Simulation summary

* hydroxylated hexagonal La$_2$O$_3$(0001) slab with a surface OH concentration of 10.0 nm⁻², inhibitor layer of aniline (bound by aniline + OH* → C6H6N* + H2O), 1.20 nm² cell, 0.8 molecules per nm²: r2SCAN+rVV10 (remark: sensitive to the site; the slab has a lower form) mean length of the N-La bonds to the surface 2.72 Å, mean length of the C-La bonds to the surface 3.21 Å, mean Bader charge of a molecule's largest adsorbed fragment -0.76 e, change in the cell's dipole moment from the uninhibited surface (positive if its positive end points outward) -0.24 e Å